[LAK on r²SCAN geometries] amorphous InGaO_x (In/Ga = 3/1), O atom (bonded to 4 In; 3.15 Å from the defect) at interstitial H (charge -1; as a hydroxyl; nearest metals In at 2.5 Å, In at 2.5 Å, In at 2.8 Å, In at 3.0 Å and In at 3.3 Å) (remark: such values missed their lab check; a learned potential made the glass; it may ionize in a larger cell; metals trap two of the electrons, and in HSE06 such forms are almost never as stable as charge +1; includes a lasting rearrangement of the glass): C_Q (e²qQ/h) of ¹⁷O = -2.40 MHz
[DFT (r2SCAN)] amorphous In-Ga-Zn oxide (In:Ga:Zn = 10:1:1), O atom (bonded to 3 In; 2.80 Å from the defect) at an O vacancy holding two H (charge 0; as two H on metals; the missing O was bonded to 2 Ga and 1 Zn; nearest metals Ga at 1.6 Å, Ga at 2.1 Å, Zn at 2.1 Å, Ga at 3.2 Å and In at 3.5 Å) (remark: such values missed their lab check; a learned potential made the glass; includes a lasting rearrangement of the glass): C_Q (e²qQ/h) of ¹⁷O = 2.72 MHz, electric-field-gradient (EFG) asymmetry η = 0.51
[LAK on r²SCAN geometries] amorphous InGaO_x (In/Ga = 1/2), O atom (bonded to 3 Ga; 2.74 Å from the defect) at an O vacancy holding one H (charge +1; as H on metal; the missing O was bonded to 1 In and 3 Ga; nearest metals Ga at 1.9 Å, Ga at 1.9 Å, Ga at 2.4 Å, In at 2.7 Å and Ga at 3.2 Å) (remark: such values missed their lab check; a learned potential made the glass): C_Q (e²qQ/h) of ¹⁷O = 5.53 MHz
[LAK on r²SCAN geometries] amorphous InZnO_x (In/Zn = 1/5), O atom (bonded to 2 In and 2 Zn; 3.29 Å from the defect) at an O vacancy (charge 0; the missing O was bonded to 1 In and 3 Zn; nearest metals In at 2.1 Å, Zn at 2.2 Å, Zn at 2.5 Å, Zn at 2.7 Å and Zn at 3.1 Å) (remark: such values missed their lab check; a learned potential made the glass; it may ionize in a larger cell): C_Q (e²qQ/h) of ¹⁷O = 3.26 MHz
[HSE06 on r²SCAN geometries] amorphous In-Ga-Zn oxide (In:Ga:Zn = 3:2:1), O atom (bonded to 1 In and 2 Ga at 1.84 to 2.06 Å), defect-free, quenched sample 6 (remark: such values missed their lab check; a learned potential made the glass): C_Q (e²qQ/h) of ¹⁷O = 5.86 MHz
[HSE06 on r²SCAN geometries] glassy In2O3, O atom (bonded to 4 In at 2.15 to 2.28 Å), defect-free, quenched sample 5 (remark: such values missed their lab check; a learned potential made the glass): C_Q (e²qQ/h) of ¹⁷O = 3.36 MHz
[HSE06 on r²SCAN geometries] In-Ga-Zn oxide (amorphous, 1:4:1 metal atomic ratio), O atom (bonded to 2 Ga and 1 Zn at 1.82 to 1.94 Å), defect-free, quenched sample 7 (remark: such values missed their lab check; a learned potential made the glass): C_Q (e²qQ/h) of ¹⁷O = 5.86 MHz
[LAK on r²SCAN geometries] amorphous InZnO_x (In/Zn = 5/1), O atom (bonded to 3 In; 3.16 Å from the defect) at an O vacancy holding one H (charge +1; as H on metal; the missing O was bonded to 3 In; nearest metals In at 1.9 Å, In at 2.0 Å, In at 2.1 Å, Zn at 3.5 Å and In at 3.5 Å) (remark: such values missed their lab check; a learned potential made the glass): C_Q (e²qQ/h) of ¹⁷O = 5.21 MHz
[HSE06 on r²SCAN geometries] amorphous GaZnO_x (Ga/Zn = 1/1), O atom (bonded to 2 Ga and 2 Zn; 3.12 Å from the defect) (the lower in coupling of 2 such) at an O vacancy holding two H (charge 0; as two H on metals; the missing O was bonded to 2 Ga and 1 Zn; nearest metals Ga at 1.8 Å, Ga at 1.9 Å, Zn at 2.4 Å, Zn at 2.6 Å and Ga at 3.4 Å) (remark: such values missed their lab check; a learned potential made the glass; includes a lasting rearrangement of the glass; the sign means little, as η is near 1): C_Q (e²qQ/h) of ¹⁷O = -2.99 MHz
[LAK on r²SCAN geometries] amorphous Ga-Zn oxide (Ga:Zn = 5:1), O atom (bonded to 3 Ga; 3.23 Å from the defect) at an O vacancy (charge +2; the missing O was bonded to 2 Ga and 1 Zn; nearest metals Ga at 1.8 Å, Zn at 2.4 Å, Ga at 2.5 Å, Ga at 3.2 Å and Ga at 3.5 Å) (remark: such values missed their lab check; a learned potential made the glass): C_Q (e²qQ/h) of ¹⁷O = 3.67 MHz
[LAK on r²SCAN geometries] In-Ga-Zn oxide (amorphous, 1:1:2 metal atomic ratio), O atom (of a hydroxyl; neighbours Zn at 2.08 Å (which has 5 O), In at 2.10 Å (5 O), Zn at 2.22 Å (4 O); H at 1.016 Å; 1.02 Å from the defect) at interstitial H (charge -1; as a hydroxyl; nearest metals Zn at 2.2 Å, In at 2.4 Å, Zn at 2.4 Å, Zn at 2.7 Å and Zn at 3.0 Å) (remark: such values missed their lab check; a learned potential made the glass; it may ionize in a larger cell; metals trap two of the electrons, and in HSE06 such forms are almost never as stable as charge +1): C_Q (e²qQ/h) of ¹⁷O = 5.14 MHz, electric-field-gradient (EFG) asymmetry η = 0.67
[DFT (r2SCAN)] amorphous InGaZnO4 with a low mass density of 5.24 g cm⁻³, O atom (of a hydroxyl; neighbours Zn at 2.03 Å (which has 4 O), Zn at 2.12 Å (5 O), In at 2.37 Å (5 O); H at 0.968 Å; 0.97 Å from the defect) at interstitial H (charge -1; as a hydroxyl; nearest metals Zn at 2.5 Å, Zn at 2.6 Å, In at 2.8 Å, Ga at 2.9 Å and Zn at 3.1 Å) (remark: such values missed their lab check; a learned potential made the glass; the structure isn't a minimum in HSE06; metals trap two of the electrons, and in HSE06 such forms are almost never as stable as charge +1): C_Q (e²qQ/h) of ¹⁷O = -6.33 MHz, electric-field-gradient (EFG) asymmetry η = 0.68
[LAK on r²SCAN geometries] amorphous In-Ga oxide (In:Ga = 2:1), O atom (bonded to 3 In and 1 Ga; 2.40 Å from the defect) at interstitial H (charge -1; as a hydroxyl; nearest metals In at 2.5 Å, In at 2.6 Å, In at 2.7 Å, Ga at 2.8 Å and Ga at 3.1 Å) (remark: such values missed their lab check; a learned potential made the glass; metals trap two of the electrons, and in HSE06 such forms are almost never as stable as charge +1; includes a lasting rearrangement of the glass): C_Q (e²qQ/h) of ¹⁷O = -2.27 MHz
[HSE06 on r²SCAN geometries] amorphous In-Zn oxide (In:Zn = 1:1), O atom (bonded to 4 In at 2.06 to 2.51 Å), defect-free, quenched sample 5 (remark: such values missed their lab check; a learned potential made the glass): C_Q (e²qQ/h) of ¹⁷O = -2.56 MHz
[HSE06 on r²SCAN geometries] In-Ga-Zn oxide (amorphous, 3:1:1 metal atomic ratio), O atom (bonded to 1 In and 2 Zn at 1.88 to 2.09 Å), defect-free, quenched sample 6 (remark: such values missed their lab check; a learned potential made the glass): C_Q (e²qQ/h) of ¹⁷O = 4.81 MHz
[LAK on r²SCAN geometries] amorphous GaZnO_x (Ga/Zn = 1/5), O atom (bonded to 1 Ga and 2 Zn; 3.18 Å from the defect) at an O vacancy (charge 0; the missing O was bonded to 1 Ga and 3 Zn; nearest metals Zn at 1.6 Å, Ga at 1.6 Å, Zn at 2.4 Å, Zn at 2.4 Å and Ga at 3.2 Å) (remark: such values missed their lab check; a learned potential made the glass): C_Q (e²qQ/h) of ¹⁷O = 5.49 MHz
[LAK on r²SCAN geometries] amorphous GaZnO_x (Ga/Zn = 2/1), O atom (neighbours Ga at 1.83 Å (which has 4 O), Zn at 1.89 Å (4 O), Zn at 1.90 Å (4 O); 2.83 Å from the defect) at an O vacancy holding one H (charge +1; as H on metal; the missing O was bonded to 2 Ga and 1 Zn; nearest metals Ga at 1.7 Å, Zn at 3.0 Å, Ga at 3.0 Å, Ga at 3.2 Å and Ga at 3.5 Å) (remark: such values missed their lab check; a learned potential made the glass; includes a lasting rearrangement of the glass): C_Q (e²qQ/h) of ¹⁷O = 3.16 MHz, electric-field-gradient (EFG) asymmetry η = 0.88
[DFT (r2SCAN)] amorphous InGaO_x (In/Ga = 1/5), O atom (bonded to 3 Ga; 3.73 Å from the defect) at an O vacancy holding one H (charge +1; as H on metal; the missing O was bonded to 1 In and 2 Ga; nearest metals Ga at 1.9 Å, Ga at 2.1 Å, In at 2.2 Å, Ga at 3.6 Å and Ga at 3.6 Å) (remark: such values missed their lab check; a learned potential made the glass): C_Q (e²qQ/h) of ¹⁷O = 5.36 MHz, electric-field-gradient (EFG) asymmetry η = 0.53
[LAK on r²SCAN geometries] In-Ga-Zn oxide (amorphous, 4:1:1 metal atomic ratio), O atom (bonded to 3 In and 1 Ga; 2.87 Å from the defect) at an O vacancy with one H 4.1 Å away (charge -1; as H on metal; the missing O was bonded to 3 In and 1 Ga; the metals nearest to the vacant site are In at 1.6 Å, In at 1.7 Å, In at 2.5 Å, In at 3.3 Å and In at 3.4 Å) (remark: such values missed their lab check; a learned potential made the glass; it may ionize in a larger cell; metals trap two of the electrons, and in HSE06 such forms are almost never as stable as charge +1): C_Q (e²qQ/h) of ¹⁷O = -1.92 MHz
[DFT (r2SCAN)] In-Ga-Zn oxide (amorphous, 2:1:2 metal atomic ratio), O atom (bonded to 2 Ga and 1 Zn; 2.68 Å from the defect) at an O vacancy (charge 0; the missing O was bonded to 2 In and 1 Zn; nearest metals In at 1.7 Å, In at 1.9 Å, Zn at 2.0 Å, Zn at 2.9 Å and Ga at 3.6 Å) (remark: such values missed their lab check; a learned potential made the glass): C_Q (e²qQ/h) of ¹⁷O = 6.14 MHz, electric-field-gradient (EFG) asymmetry η = 0.53
[HSE06 on r²SCAN geometries] In-Ga-Zn oxide (amorphous, 2:3:1 metal atomic ratio), O atom (bonded to 2 Ga and 1 Zn; 3.00 Å from the defect) at an O vacancy (charge 0; the missing O was bonded to 2 In, 1 Ga and 1 Zn; nearest metals Zn at 1.4 Å, In at 1.8 Å, In at 2.3 Å, Ga at 2.7 Å and Ga at 3.8 Å) (remark: such values missed their lab check; a learned potential made the glass): C_Q (e²qQ/h) of ¹⁷O = 6.57 MHz
[HSE06 on r²SCAN geometries] amorphous Ga-Zn oxide (Ga:Zn = 1:2), O atom (bonded to 3 Zn at 1.86 to 1.91 Å), defect-free, quenched sample 5 (remark: such values missed their lab check; a learned potential made the glass): C_Q (e²qQ/h) of ¹⁷O = 4.79 MHz
[DFT (r2SCAN)] glassy Ga2O3, O atom (bonded to 3 Ga; 3.66 Å from the defect) at an O vacancy (charge +2; the missing O was bonded to 3 Ga; nearest metals Ga at 1.9 Å, Ga at 2.2 Å, Ga at 2.9 Å, Ga at 3.0 Å and Ga at 3.2 Å) (remark: such values missed their lab check; a learned potential made the glass; includes a lasting rearrangement of the glass): C_Q (e²qQ/h) of ¹⁷O = 4.94 MHz, electric-field-gradient (EFG) asymmetry η = 0.25
[LAK on r²SCAN geometries] In-Ga-Zn oxide (amorphous, 1:3:6 metal atomic ratio), O atom (bonded to 1 Ga and 3 Zn; 3.45 Å from the defect) at an O vacancy (charge 0; the missing O was bonded to 4 Zn; nearest metals Zn at 1.6 Å, Zn at 1.8 Å, Zn at 1.8 Å, Zn at 2.9 Å and Zn at 3.1 Å) (remark: such values missed their lab check; a learned potential made the glass): C_Q (e²qQ/h) of ¹⁷O = 3.02 MHz
[HSE06 on r²SCAN geometries] amorphous In-Zn oxide (In:Zn = 1:2), O atom (bonded to 2 In and 2 Zn at 1.95 to 2.16 Å), defect-free, quenched sample 5 (remark: such values missed their lab check; a learned potential made the glass): C_Q (e²qQ/h) of ¹⁷O = 2.45 MHz
[LAK on r²SCAN geometries] In-Ga-Zn oxide (amorphous, 2:1:3 metal atomic ratio), O atom (bonded to 3 In and 1 Ga; to 2 In and 1 Ga without the defect; 3.64 Å from the defect) at an O vacancy with one H 3.6 Å away (charge -1; as H on metal; the missing O was bonded to 1 In, 2 Ga and 1 Zn; the metals nearest to the vacant site are Ga at 1.3 Å, In at 1.7 Å, Zn at 2.7 Å, Ga at 3.1 Å and Zn at 3.3 Å) (remark: such values missed their lab check; a learned potential made the glass; metals trap two of the electrons, and in HSE06 such forms are almost never as stable as charge +1): C_Q (e²qQ/h) of ¹⁷O = -2.34 MHz
[HSE06 on r²SCAN geometries] amorphous InZnO_x (In/Zn = 2/1), O atom (bonded to 1 In and 2 Zn at 1.91 to 2.14 Å), defect-free, quenched sample 3 (remark: such values missed their lab check; a learned potential made the glass): C_Q (e²qQ/h) of ¹⁷O = 2.57 MHz